DFT results

Co in #225, atomic nitrogen adsorbed on the (111) surface, unreconstructed, with the B step (close-packed, with a triangular microfacet), on the vicinal (332) surface with terraces 11.3 Å wide, one N per 7.3 Å of step, with N in the terrace's middle, in an hcp hollow, bonded to 3 Co of the terrace by RPBE on rescaled PBEsol geometries => magnetic moment of N 0.1 μB